Simulation summary

Formula	Space group	System	Functional	Remark	Result
tetragonal SrScAs	P4/nmm, #129	(100) facet, 10.6 Å thick	r²SCAN+SOC	doubtful: it includes the strain energy of another functional's geometry	surface energy γ 0.84 J/m2
tetragonal Sc₂NiAg	P4/mmm, #123	(110) facet, 6.7 Å thick	HSE06	-	calculated bandgap 0.00 eV
tetragonal perovskite SrNbO₃	I4/mcm, #140	neutral oxygen vacancy defect (Vac_O) (6-fold site), 40-atom host supercell, chemical potentials taken from the elemental phases	HSE06	doubtful: it includes the strain energy of another functional's geometry	E_form 6.19 eV
orthorhombic Pd₈AuSn₂	Immm, #71	(001) facet, 6.0 Å thick	r2SCAN	-	average nearest-neighbor distance 2.677 Å; slab thickness between the outermost nuclei 4.336 Å; shortest nearest-neighbor distance 2.632 Å
tetragonal Ti₄Ru₅Al	P4/mmm, #123	-	r2SCAN	-	mean density of states in a window of roughly ±0.2 eV centred on E_F 0.249 states/eV per atom
monoclinic CsAuZnTe₂	C2/m, #12	zinc-site gallium (Ga_Zn), 1 of 6 replaced	HSE06	doubtful: it includes the strain energy of another functional's geometry	substitution energy 1.11 eV
TiSnS4	P21/c	(001) surface, 6.1 Å film	PET-OMAD-S (machine-learned potential)	-	surface energy γ -0.08 J/m2
monoclinic Sc₆Bi₃Te₂S	C2/m, #12	-	HISS+SOC	-	volume 24.5 A^3/atom
CaHfO3	Cmcm	-	HSE06	-	calculated widest band gap in the vicinity of the Fermi level 5.641 eV; calculated occupied-unoccupied gap 5.641 eV
Nb2C	-	(010) film, about 8 Å thick, with Ti for the outermost Nb	HISS	-	calculated bandgap 0.00 eV
cubic Ba₂ScBiO₆	Fm3̄m, #225	bismuth-site hafnium (Hf_Bi), 1 of 4 replaced	MS1	-	maximum atom-resolved spin moment 0.099 Bohr magnetons
TaMn₂S₆	-	ultrathin sheet	BEEF-vdW	-	mean density of states in a window of roughly ±0.4 eV centred on E_F 0.369 states/eV per atom; spin polarization P close to the Fermi level -57.80 %; maximum atom-resolved spin moment 2.531 Bohr magnetons
rhombohedral PdAuIn	R3̄m, #166	(112̄0) facet, 8.8 Å thick	PBEsol	-	WF 4.46 eV
hexagonal Hf₃Zr₂Ge₃	P6₃/mcm, #193	zirconium-site tantalum (Ta_Zr), 1 of 8 replaced	MS-PBEl	doubtful: it includes the strain energy of another functional's geometry	substitution energy 0.58 eV
Ba2Zn4Ga3Si	P-4m2	neutral Ga vacancy (4-fold site), 30-atom cell	r²SCAN+SOC	-	mean density of states in a window of roughly ±0.4 eV centred on E_F 0.409 states/eV per atom
trigonal CsVMo₂O₈	P3̄, #147	-	r2SCAN	doubtful: the run may have ended in a false, metastable or unconverged electronic or spin state	calculated occupied-unoccupied gap 0.000 eV
scheelite HfGeO₄	-	germanium-site gold (Au_Ge), 1 of 4 replaced	HSE06	-	substitution energy 7.99 eV
Zr2S3	R-3	Sc substituting for Zr (site 2 of 3), 1 in 16	HSE06	doubtful: it includes the strain energy of another functional's geometry	substitution energy -0.91 eV
orthorhombic Ca₃Mg₂Ga	Cmmm, #65	-	PET-OMat-S (machine-learned potential)	-	volume 28.7 A^3/atom
monoclinic In₂GaAs₃	Pm, #6	-	r²SCAN+SOC	-	calculated occupied-unoccupied gap 0.101 eV
cubic CePt₄In	F4̄3m, #216	-	r²SCAN+rVV10	-	volume 18.2 A^3/atom
monoclinic Ga₄Al₂PAs₅	Pm, #6	neutral aluminum vacancy defect (Vac_Al) (site 2 of 2), periodic cell with 24 atoms	TASK	doubtful: the moment doesn't fit the electron count, so bands are partly filled on this k-mesh	calculated widest band gap in the vicinity of the Fermi level 1.544 eV; calculated occupied-unoccupied gap 0.000 eV
CoPtF6	P-31c	neutral Co vacancy, 48-atom cell	B3LYP	-	calculated widest band gap in the vicinity of the Fermi level 1.875 eV; calculated occupied-unoccupied gap 0.527 eV; net spin magnetic moment per cell 17 Bohr magnetons; maximum atom-resolved spin moment 3.044 Bohr magnetons
orthorhombic Sr₂AuZn₄Sn₃	C222, #21	-	HSE06	-	mean density of states in a window of roughly ±0.4 eV centred on E_F 0.268 states/eV per atom